First-principles data

According to r2SCAN meta-GGA, Ir2Lu2O7 pyrochlore has a unscreened plasma energy of free electrons of 1.61 eV, a lowest plasmon of 1.24 eV, a width of clear window above plasmon of 0.00 eV, a sunlight absorbed by an opaque piece of 78 %, a daylight through a 10 nm film of 93 % and a mean interband ε2 from 800 to 2500 nm of 6.0.
At the r2SCAN meta-GGA level, tetragonal Ga5Ni4Ru (space group P4/mmm, no. 123) shows a resistivity times mean free path along worst axis of 19.1 ×10⁻¹⁶ Ω m².